DFT results

According to RPBE on rescaled r²SCAN geometries, a free-standing 1.09 nm thick (110) film of Ir (Fm-3m) (8 atomic layers, with 9.5 Cl atoms/nm² adsorbed in an ordered layer on the top face, 300 K, current along [1-10]) (remark: not checked against measurements; functionals differ widely on its moments; the adsorbed atoms are so close that they probably repel and overlap) has a Sharvin conductance per width GSh/W at a Fermi-level offset of -0.2 eV of 18.3 G₀/nm, a Sharvin conductance per width GSh/W at a Fermi-level offset of -0.1 eV of 18.1 G₀/nm, a Sharvin conductance per width GSh/W at a Fermi-level offset of +0.1 eV of 21.4 G₀/nm and a Sharvin conductance per width GSh/W at a Fermi-level offset of +0.2 eV of 21.3 G₀/nm.

At the RPBE on rescaled r²SCAN geometries level, a freestanding 1.17-nm-thick (110)-oriented thin film of Ta (Im3̄m, cubic) (thickness: 5 atomic layers, top-side adsorbate: ordered N at 6.5 atoms/nm², temperature: 300 K, transport direction: [001]) (remark: not checked against measurements) shows a ballistic Landauer conductance per width of 20.3 G₀/nm, a ballistic electrical conductance divided by cross-section area of 1.34 ×10¹⁵ S/m², a ballistic conductance per area normalized to the bulk value of 0.767, a σ/σ_bulk (same constant τ) of 0.607 and a ballistic conductance normalised by that of the bare film for the same transport direction of 0.874.